compound  theory  remark  work of separation [J/m2]
orthorhombic Nb3B4 (001)/4H SiC (10-10) junction  r²SCAN+rVV10  this method failed a lab check: work of separation  4.73